Relaxed structures from a DFT study of F on O's site next to interstitial H in ZnO (P63mc)

They can include metastable forms and reference structures, such as a clean host or a free molecule. Learned potentials proposed many of the starting structures, and made any amorphous part.

A periodic cell (FHO69Zn70), relaxed in HSE06:
141
Lattice="0 11.2078 -5.2115 8.0885 -8.4059 -5.2115 -8.0885 -8.4059 -5.2115" pbc="T T T"
O 0.011 -9.334 -13.679
O 0.003 -3.757 -13.647
Zn -0.036 -7.431 -13.355
Zn -1.634 -4.667 -13.033
Zn 1.615 -4.693 -13
Zn -3.246 -1.872 -13.032
Zn -0.003 -1.883 -13.021
Zn 3.239 -1.889 -13.017
F -0.246 -6.877 -11.458
O 1.668 -10.407 -11.09
O -3.257 -7.465 -11.071
O -1.678 -4.564 -11.055
O -3.253 -1.831 -11.057
O -4.849 0.945 -11.072
O 4.824 0.916 -11.085
O -0.004 -13.092 -11.047
O -1.539 -10.224 -11.023
O 1.625 -4.717 -11.017
O 0.004 -1.881 -11.043
O 3.234 -1.884 -11.039
O -1.63 0.911 -11.007
O 1.624 0.918 -11.023
Zn -6.455 1.89 -10.482
Zn 6.421 1.892 -10.524
Zn -0.004 -14.956 -10.416
Zn 1.645 -12.224 -10.412
Zn -1.6 -12.129 -10.421
Zn 1.668 -6.579 -10.372
Zn -1.822 -6.375 -10.374
Zn 0.004 -3.754 -10.423
Zn 3.234 -3.75 -10.409
Zn -3.294 -3.672 -10.408
Zn -1.614 -0.957 -10.403
Zn -4.869 -0.913 -10.432
Zn 1.618 -0.949 -10.411
Zn 4.847 -0.937 -10.424
Zn -3.234 1.863 -10.415
Zn -0.003 1.866 -10.444
Zn 3.232 1.873 -10.426
Zn 0.101 -9.451 -10.317
H 1.047 -8.143 -10.137
O 6.399 1.909 -8.555
O -4.835 -6.545 -8.463
O -1.6 -6.543 -8.458
O 4.854 -6.524 -8.453
O -6.468 -3.753 -8.467
O -4.858 -0.935 -8.458
O -6.446 1.875 -8.501
O -0.005 1.87 -8.456
O -1.622 4.67 -8.453
O 1.61 4.672 -8.46
O 4.84 4.678 -8.458
O -1.622 -12.166 -8.446
O 1.622 -12.17 -8.433
O -3.233 -9.343 -8.446
O 3.219 -9.338 -8.448
O 1.635 -6.482 -8.368
O -3.239 -3.736 -8.433
O -0.004 -3.73 -8.442
O 3.246 -3.716 -8.432
O 6.482 -3.717 -8.432
O -1.625 -0.945 -8.427
O 1.62 -0.94 -8.432
O 4.874 -0.929 -8.439
O -3.229 1.873 -8.446
O 3.222 1.872 -8.447
O -4.86 4.649 -8.431
O -0.038 -9.424 -8.314
Zn 4.833 -10.28 -7.854
Zn 0.037 -7.511 -7.851
Zn -4.857 -10.269 -7.837
Zn -1.662 -10.32 -7.765
Zn 1.632 -10.304 -7.788
Zn -3.227 -7.481 -7.811
Zn 3.24 -7.47 -7.817
Zn -4.855 -4.68 -7.819
Zn -1.612 -4.663 -7.806
Zn 4.859 -4.661 -7.821
Zn 1.622 -4.629 -7.788
Zn -6.465 -1.886 -7.831
Zn -3.249 -1.864 -7.797
Zn -0.003 -1.867 -7.808
Zn 3.249 -1.853 -7.811
Zn 6.492 -1.852 -7.801
Zn -4.847 0.934 -7.835
Zn -1.616 0.931 -7.826
Zn 1.606 0.935 -7.834
Zn 4.844 0.945 -7.844
Zn -3.23 3.733 -7.809
Zn -0.004 3.736 -7.834
Zn 3.228 3.741 -7.835
Zn -1.628 6.534 -7.827
Zn 1.617 6.536 -7.838
O -6.47 -7.455 -5.861
O 0.002 -7.474 -5.854
O 6.466 -7.443 -5.873
O -4.784 0.947 -5.877
O 1.61 0.929 -5.852
O -0.008 3.742 -5.853
O 3.226 3.74 -5.851
O 1.618 6.538 -5.855
O -3.224 -7.483 -5.842
O 3.245 -7.468 -5.835
O -4.825 -4.719 -5.846
O -1.614 -4.67 -5.836
O 1.623 -4.646 -5.81
O 4.867 -4.642 -5.841
O -3.25 -1.864 -5.822
O 0.001 -1.866 -5.829
O 3.264 -1.848 -5.831
O -1.598 0.93 -5.846
O -3.225 3.749 -5.831
O -1.626 6.538 -5.846
O -0.008 9.348 -5.834
Zn -0.003 7.457 -5.255
Zn -4.841 -6.567 -5.196
Zn -1.607 -6.543 -5.22
Zn 1.616 -6.533 -5.235
Zn 4.854 -6.516 -5.222
Zn -3.242 -3.736 -5.22
Zn -0.005 -3.731 -5.2
Zn 3.247 -3.72 -5.211
Zn -4.905 -0.916 -5.226
Zn -1.627 -0.934 -5.217
Zn 1.624 -0.935 -5.22
Zn 4.889 -0.921 -5.207
Zn -3.204 1.876 -5.222
Zn 0.003 1.876 -5.228
Zn 3.203 1.873 -5.228
Zn -1.614 4.678 -5.203
Zn 1.607 4.669 -5.229
O 0.007 1.877 -3.25
O -3.245 -3.749 -3.241
O -0.009 -3.731 -3.221
O 3.232 -3.73 -3.235
O -1.625 -0.93 -3.231
O 1.612 -0.927 -3.237
Zn -0.006 -1.861 -2.615
Zn -1.615 0.95 -2.637
Zn 1.623 0.947 -2.626
Zn 0.006 3.736 -2.602

A periodic cell (FHO69Zn70, charge +2), relaxed in HSE06:
141
Lattice="0 11.2078 -5.2115 8.0885 -8.4059 -5.2115 -8.0885 -8.4059 -5.2115" pbc="T T T"
O 0.018 -9.349 -13.669
O 0.02 -3.732 -13.671
Zn 0.055 -7.497 -13.081
Zn -1.62 -4.603 -13.089
Zn 1.615 -4.672 -13.011
Zn 0.01 -1.865 -13.042
Zn 3.243 -1.853 -12.991
Zn -3.238 -1.849 -13.043
O 0.023 -13.087 -11.057
O -1.568 -10.31 -11.087
O 1.64 -10.276 -11.053
O 0.036 -7.492 -11.067
O -1.622 -4.62 -11.075
O 0.002 -1.859 -11.065
O -3.236 -1.844 -11.065
O -4.846 0.943 -11.071
O -1.62 0.938 -11.065
O 3.242 -7.482 -11.034
O 1.61 -4.675 -11.04
O 3.238 -1.863 -11.019
O 1.611 0.95 -11.047
O 4.854 0.938 -10.996
O -3.247 -7.476 -10.882
Zn -1.553 -6.494 -10.839
Zn 0.002 -14.95 -10.44
Zn -1.599 -12.182 -10.435
Zn 1.621 -12.134 -10.424
Zn 0.024 -9.364 -10.441
Zn 1.646 -6.535 -10.422
Zn -3.248 -3.698 -10.441
Zn 0.017 -3.711 -10.432
Zn 3.236 -3.741 -10.426
Zn -4.862 -0.932 -10.433
Zn -1.611 -0.94 -10.43
Zn 1.613 -0.925 -10.437
Zn 4.852 -0.935 -10.391
Zn -3.235 1.75 -10.352
Zn -6.459 1.874 -10.429
Zn -0.01 1.857 -10.408
Zn 3.228 1.871 -10.405
Zn 6.469 1.869 -10.372
Zn -3.337 -7.537 -8.779
O -1.61 -12.146 -8.459
O -3.213 -9.391 -8.523
O 0 -9.347 -8.46
O -4.874 -6.496 -8.511
O -3.24 -3.733 -8.462
O 0.003 -3.735 -8.453
O -4.853 -0.923 -8.457
O -1.621 -0.935 -8.454
O 1.607 -0.931 -8.46
O -6.448 1.878 -8.451
O 1.592 4.678 -8.453
O 4.843 4.692 -8.468
O 1.63 -12.145 -8.446
O 3.242 -9.342 -8.427
F -1.612 -6.532 -8.446
O 1.622 -6.536 -8.444
O 4.864 -6.542 -8.427
O 3.231 -3.751 -8.45
O 6.477 -3.751 -8.449
O -6.463 -3.735 -8.447
O 4.851 -0.936 -8.388
O -3.232 1.866 -8.414
O -0.022 1.877 -8.445
O 3.225 1.874 -8.401
O -4.851 4.679 -8.397
O -1.62 4.682 -8.409
O 6.462 1.866 -8.337
Zn 3.204 -1.89 -7.854
Zn 6.501 -1.89 -7.86
Zn 3.225 3.776 -7.858
Zn -4.86 -10.285 -7.831
Zn -1.601 -10.297 -7.822
Zn 1.638 -10.293 -7.815
Zn 4.86 -10.266 -7.774
Zn 0.164 -7.57 -7.762
Zn 3.263 -7.476 -7.812
Zn 1.622 -4.666 -7.813
Zn 4.857 -4.669 -7.826
Zn -4.855 -4.646 -7.806
Zn -1.62 -4.468 -7.751
Zn -6.455 -1.871 -7.819
Zn -3.247 -1.84 -7.817
Zn 0 -1.847 -7.817
Zn -4.851 0.93 -7.793
Zn -1.617 0.922 -7.791
Zn 1.582 0.927 -7.843
Zn 4.816 0.92 -7.831
Zn -3.234 3.733 -7.786
Zn -0.001 3.733 -7.791
Zn 1.611 6.546 -7.824
Zn -1.621 6.556 -7.779
H -3.304 -7.483 -6.61
O -6.452 -7.468 -5.85
O 3.187 -1.898 -5.87
O 1.569 0.916 -5.862
O 3.226 3.798 -5.876
O 1.614 6.555 -5.851
O -0.021 -7.472 -5.845
O 3.222 -7.475 -5.831
O 6.469 -7.485 -5.81
O -4.839 -4.67 -5.838
O -1.627 -4.671 -5.833
O 1.589 -4.679 -5.841
O 4.85 -4.662 -5.847
O -3.232 -1.88 -5.844
O -0.017 -1.875 -5.844
O -1.63 0.919 -5.825
O -3.237 3.727 -5.821
O 0.004 3.729 -5.824
O -1.624 6.541 -5.807
O -0.004 9.36 -5.81
O -3.244 -7.471 -5.655
Zn 4.858 -1.122 -5.353
Zn 3.077 1.971 -5.339
Zn 1.619 -6.535 -5.206
Zn 4.846 -6.53 -5.237
Zn 3.216 -3.768 -5.221
Zn -3.247 -3.721 -5.17
Zn 0.005 -3.719 -5.182
Zn -4.837 -0.941 -5.195
Zn -1.627 -0.942 -5.189
Zn 1.593 -0.944 -5.212
Zn -3.234 1.863 -5.193
Zn -0.039 1.866 -5.194
Zn -1.619 4.664 -5.212
Zn 1.594 4.706 -5.209
Zn 0.001 7.48 -5.225
Zn -4.955 -6.471 -5.122
Zn -1.538 -6.483 -5.135
O -3.234 -3.726 -3.205
O -0.01 -3.722 -3.216
O 3.228 -3.733 -3.248
O -1.618 -0.937 -3.213
O 1.628 -0.926 -3.236
O 0.003 1.861 -3.222
Zn 0.001 -1.853 -2.583
Zn -1.613 0.926 -2.586
Zn 1.613 0.935 -2.61
Zn 0.007 3.733 -2.613

A periodic cell (FHO69Zn70, charge +1, net moment 1 μB), relaxed in HSE06:
141
Lattice="0 11.2078 -5.2115 8.0885 -8.4059 -5.2115 -8.0885 -8.4059 -5.2115" pbc="T T T"
O -0.004 -9.347 -13.669
O -0.002 -3.732 -13.669
Zn -0.016 -7.463 -13.285
Zn -1.627 -4.647 -13.054
Zn 1.612 -4.658 -13.044
Zn -3.242 -1.861 -13.044
Zn -0.005 -1.861 -13.044
Zn 3.228 -1.863 -13.041
O -0.008 -13.068 -11.064
O -1.605 -10.253 -11.058
O 1.627 -10.304 -11.098
O -3.252 -7.478 -11.069
F -0.088 -7.42 -11.138
O 1.604 -4.69 -11.056
O -1.622 -4.648 -11.07
O -3.234 -1.854 -11.067
O -0.002 -1.869 -11.066
O 3.221 -1.864 -11.063
O -4.851 0.942 -11.06
O -1.62 0.933 -11.051
O 4.836 0.934 -11.057
O 1.608 0.937 -11.05
Zn -6.459 1.887 -10.461
Zn 6.439 1.888 -10.464
Zn -0.007 -14.937 -10.44
Zn 1.628 -12.176 -10.441
Zn -1.631 -12.15 -10.442
Zn 0.025 -9.496 -10.374
Zn 1.763 -6.48 -10.37
Zn -1.798 -6.431 -10.381
Zn -3.254 -3.705 -10.434
Zn -0.003 -3.723 -10.424
Zn 3.233 -3.72 -10.434
Zn -4.854 -0.927 -10.446
Zn -1.616 -0.934 -10.425
Zn 1.607 -0.931 -10.425
Zn 4.84 -0.935 -10.434
Zn -3.232 1.873 -10.429
Zn -0.008 1.872 -10.422
Zn 3.223 1.872 -10.425
H 1.513 -8.348 -9.678
O -1.622 -12.137 -8.465
O 1.611 -12.132 -8.464
O -3.24 -9.335 -8.454
O -4.849 -6.54 -8.461
O -1.617 -6.535 -8.459
O 4.838 -6.536 -8.46
O -6.472 -3.747 -8.465
O -3.234 -3.736 -8.458
O -0.008 -3.73 -8.452
O 3.224 -3.73 -8.457
O 6.463 -3.734 -8.451
O -4.853 -0.934 -8.465
O -1.623 -0.934 -8.45
O 4.848 -0.933 -8.452
O -6.469 1.876 -8.457
O -3.232 1.876 -8.455
O 6.444 1.885 -8.462
O 4.843 4.679 -8.456
O -0.024 -9.344 -8.428
O 3.234 -9.34 -8.442
O 1.609 -6.511 -8.424
O 1.61 -0.934 -8.45
O -0.006 1.872 -8.449
O 3.223 1.872 -8.449
O -4.86 4.673 -8.45
O -1.624 4.673 -8.446
O 1.61 4.673 -8.446
Zn -6.462 -1.882 -7.867
Zn -4.841 0.932 -7.861
Zn -4.862 -10.269 -7.829
Zn -1.654 -10.289 -7.803
Zn 1.624 -10.282 -7.801
Zn 4.855 -10.28 -7.825
Zn -3.247 -7.475 -7.812
Zn -0.011 -7.465 -7.802
Zn 3.243 -7.475 -7.8
Zn -4.852 -4.673 -7.835
Zn -1.62 -4.654 -7.807
Zn 4.842 -4.666 -7.833
Zn 1.608 -4.628 -7.795
Zn -3.237 -1.867 -7.824
Zn -0.008 -1.86 -7.816
Zn 3.227 -1.862 -7.824
Zn 6.459 -1.871 -7.835
Zn -1.619 0.934 -7.827
Zn 1.606 0.934 -7.827
Zn 4.831 0.932 -7.841
Zn -3.24 3.741 -7.824
Zn -0.007 3.738 -7.823
Zn 3.228 3.74 -7.829
Zn -1.628 6.538 -7.825
Zn 1.614 6.54 -7.828
O -6.473 -7.457 -5.851
O 6.459 -7.456 -5.852
O -4.844 -4.676 -5.856
O 4.842 -4.659 -5.855
O -4.827 0.94 -5.882
O -3.233 -7.469 -5.845
O -0.006 -7.468 -5.842
O 3.226 -7.467 -5.836
O -1.619 -4.668 -5.839
O 1.609 -4.663 -5.83
O -3.245 -1.863 -5.844
O -0.006 -1.87 -5.84
O 3.233 -1.864 -5.845
O -1.614 0.927 -5.848
O 1.606 0.926 -5.848
O -3.248 3.74 -5.844
O -0.008 3.736 -5.845
O 3.24 3.733 -5.849
O -1.632 6.537 -5.845
O 1.618 6.536 -5.846
O -0.009 9.347 -5.815
Zn -0.007 7.453 -5.252
Zn -4.85 -6.538 -5.218
Zn -1.622 -6.533 -5.207
Zn 1.609 -6.532 -5.209
Zn 4.842 -6.525 -5.222
Zn -3.238 -3.733 -5.219
Zn -0.009 -3.73 -5.198
Zn 3.228 -3.729 -5.214
Zn -4.853 -0.936 -5.221
Zn -1.621 -0.937 -5.212
Zn 1.609 -0.938 -5.213
Zn 4.843 -0.937 -5.215
Zn -3.205 1.875 -5.225
Zn -0.004 1.868 -5.222
Zn 3.202 1.867 -5.226
Zn -1.624 4.669 -5.221
Zn 1.614 4.663 -5.232
O -3.244 -3.735 -3.242
O -0.008 -3.728 -3.221
O 3.23 -3.729 -3.238
O -1.623 -0.931 -3.23
O 1.609 -0.929 -3.232
O -0.006 1.871 -3.243
Zn -0.006 -1.861 -2.599
Zn -1.624 0.943 -2.622
Zn 1.613 0.943 -2.621
Zn -0.005 3.737 -2.623
